1. Ba2AuP (R3m), (11-20) surface, 6.8 Å film: LDA (remark: doubtful: it includes the strain energy of another functional's geometry) surface energy 0.67 J/m²
2. Ba$_{4}$Zr$_{3}$O$_{10}$ (I4/mmm), Cs$_{Ba}$ (9-fold site), 1-in-8 replacement: LDA net spin moment of the cell 1 μB, largest spin moment on one atom 0.244 μB